## Ga0.14Ge0.29Te0.17Se0.4 glass
r²SCAN+rVV10 results
remark: a learned potential made the glass
harmonic c_V at 100 K: 0.212 J/(g K)
harmonic c_V at 150 K: 0.251 J/(g K)
harmonic c_V at 200 K: 0.268 J/(g K)
harmonic c_V at 250 K: 0.278 J/(g K)
harmonic c_V at 300 K: 0.283 J/(g K)
harmonic c_V at 400 K: 0.289 J/(g K)

## Si0.79P0.15Al0.06O2.045 glass
r²SCAN+rVV10 results
remark: a learned potential made the glass; the cells have voids
harmonic c_V at 500 K: 0.967 J/(g K)
harmonic c_V at 600 K: 1.03 J/(g K)

## amorphous B46N46H8 at 2.975 g/cm³
r²SCAN+rVV10 results
remark: a learned potential made the glass; the glass is under strong stress
harmonic c_V at 500 K: 1.35 J/(g K)
harmonic c_V at 600 K: 1.53 J/(g K)

## Ge0.34Te0.23Se0.43 glass
r²SCAN+rVV10 results
remark: a learned potential made the glass
harmonic c_V at 100 K: 0.201 J/(g K)
harmonic c_V at 150 K: 0.237 J/(g K)
harmonic c_V at 200 K: 0.255 J/(g K)
harmonic c_V at 250 K: 0.264 J/(g K)
harmonic c_V at 300 K: 0.270 J/(g K)
harmonic c_V at 400 K: 0.276 J/(g K)

## amorphous GeS2
r²SCAN+rVV10 results
remark: a learned potential made the glass
harmonic c_V at 500 K: 0.521 J/(g K)
harmonic c_V at 600 K: 0.529 J/(g K)

## Sn0.51Ga0.39Zn0.1O1.705 glass
r²SCAN+rVV10 results
remark: a learned potential made the glass
harmonic c_V at 500 K: 0.493 J/(g K)
harmonic c_V at 600 K: 0.510 J/(g K)

## amorphous C40Si31H29 at 1.736 g/cm³
r²SCAN+rVV10 results
remark: a learned potential made the glass
harmonic c_V at 100 K: 0.205 J/(g K)
harmonic c_V at 150 K: 0.383 J/(g K)
harmonic c_V at 200 K: 0.561 J/(g K)
harmonic c_V at 250 K: 0.726 J/(g K)
harmonic c_V at 300 K: 0.869 J/(g K)
harmonic c_V at 400 K: 1.09 J/(g K)

## Zr0.49Hf0.28Ta0.23O2.115 glass
r²SCAN+rVV10 results
remark: a learned potential made the glass
harmonic c_V at 100 K: 0.137 J/(g K)
harmonic c_V at 150 K: 0.210 J/(g K)
harmonic c_V at 200 K: 0.268 J/(g K)
harmonic c_V at 250 K: 0.311 J/(g K)
harmonic c_V at 300 K: 0.343 J/(g K)
harmonic c_V at 400 K: 0.383 J/(g K)

## Sr0.39Ta0.31Zr0.3O1.765 glass
r²SCAN+rVV10 results
remark: a learned potential made the glass
harmonic c_V at 500 K: 0.426 J/(g K)
harmonic c_V at 600 K: 0.439 J/(g K)

## In0.5Ge0.3Si0.2O1.75 glass
r²SCAN+rVV10 results
remark: a learned potential made the glass
harmonic c_V at 100 K: 0.188 J/(g K)
harmonic c_V at 150 K: 0.275 J/(g K)
harmonic c_V at 200 K: 0.343 J/(g K)
harmonic c_V at 250 K: 0.395 J/(g K)
harmonic c_V at 300 K: 0.436 J/(g K)
harmonic c_V at 400 K: 0.492 J/(g K)

## glassy Co0.62Zr0.09Mo0.06B0.23
r²SCAN results
remark: a learned potential made the glass
harmonic c_V at 500 K: 0.443 J/(g K)
harmonic c_V at 600 K: 0.451 J/(g K)

## amorphous Si61Y39 oxynitride with 14% N
r²SCAN+rVV10 results
remark: a learned potential made the glass
harmonic c_V at 100 K: 0.214 J/(g K)
harmonic c_V at 150 K: 0.331 J/(g K)
harmonic c_V at 200 K: 0.426 J/(g K)
harmonic c_V at 250 K: 0.502 J/(g K)
harmonic c_V at 300 K: 0.563 J/(g K)
harmonic c_V at 400 K: 0.652 J/(g K)

## amorphous Al70Si30 oxynitride with 25% N
r²SCAN+rVV10 results
remark: a learned potential made the glass
harmonic c_V at 500 K: 0.997 J/(g K)
harmonic c_V at 600 K: 1.06 J/(g K)

## Ge0.23Si0.06Se0.71 glass
r²SCAN+rVV10 results
remark: a learned potential made the glass
harmonic c_V at 100 K: 0.216 J/(g K)
harmonic c_V at 150 K: 0.263 J/(g K)
harmonic c_V at 200 K: 0.289 J/(g K)
harmonic c_V at 250 K: 0.303 J/(g K)
harmonic c_V at 300 K: 0.312 J/(g K)
harmonic c_V at 400 K: 0.321 J/(g K)

## La0.46Hf0.36Si0.18O1.77 glass
r²SCAN+rVV10 results
remark: a learned potential made the glass
harmonic c_V at 100 K: 0.152 J/(g K)
harmonic c_V at 150 K: 0.217 J/(g K)
harmonic c_V at 200 K: 0.265 J/(g K)
harmonic c_V at 250 K: 0.301 J/(g K)
harmonic c_V at 300 K: 0.327 J/(g K)
harmonic c_V at 400 K: 0.362 J/(g K)

## amorphous Ti56Zr32Al12
r²SCAN results
remark: a learned potential made the glass; some cells are partly ordered
harmonic c_V at 500 K: 0.411 J/(g K)
harmonic c_V at 600 K: 0.414 J/(g K)

## amorphous Hf68Nb17Si15 oxide
r²SCAN+rVV10 results
remark: a learned potential made the glass
harmonic c_V at 100 K: 0.133 J/(g K)
harmonic c_V at 150 K: 0.198 J/(g K)
harmonic c_V at 200 K: 0.251 J/(g K)
harmonic c_V at 250 K: 0.291 J/(g K)
harmonic c_V at 300 K: 0.321 J/(g K)
harmonic c_V at 400 K: 0.361 J/(g K)

## B-H-C-N glass (29 at.% H, 15 at.% C and 10 at.% N, balance B, 2.484 g/cc)
r²SCAN+rVV10 results
remark: a learned potential made the glass; the glass is under strong stress
harmonic c_V at 100 K: 0.137 J/(g K)
harmonic c_V at 150 K: 0.325 J/(g K)
harmonic c_V at 200 K: 0.547 J/(g K)
harmonic c_V at 250 K: 0.778 J/(g K)
harmonic c_V at 300 K: 1.00 J/(g K)
harmonic c_V at 400 K: 1.39 J/(g K)

## amorphous Hf76Si17Al7 oxynitride with 50% N
r²SCAN+rVV10 results
remark: a learned potential made the glass
harmonic c_V at 500 K: 0.335 J/(g K)
harmonic c_V at 600 K: 0.349 J/(g K)

## In0.78Zn0.13Sn0.09O1.48 glass
r²SCAN+rVV10 results
remark: a learned potential made the glass
harmonic c_V at 500 K: 0.427 J/(g K)
harmonic c_V at 600 K: 0.438 J/(g K)

## Ge0.54Si0.26Ti0.2O2 glass
r²SCAN+rVV10 results
remark: a learned potential made the glass
harmonic c_V at 500 K: 0.711 J/(g K)
harmonic c_V at 600 K: 0.746 J/(g K)

## glassy Co0.59Fe0.3Nb0.11
r²SCAN results
remark: a learned potential made the glass
harmonic c_V at 500 K: 0.392 J/(g K)
harmonic c_V at 600 K: 0.396 J/(g K)

## Zr0.54Ta0.27Ti0.19O2.135 glass
r²SCAN+rVV10 results
remark: a learned potential made the glass
harmonic c_V at 500 K: 0.491 J/(g K)
harmonic c_V at 600 K: 0.509 J/(g K)

## Al0.65Pb0.25Si0.1O1.425 glass
r²SCAN+rVV10 results
remark: a learned potential made the glass
harmonic c_V at 500 K: 0.541 J/(g K)
harmonic c_V at 600 K: 0.566 J/(g K)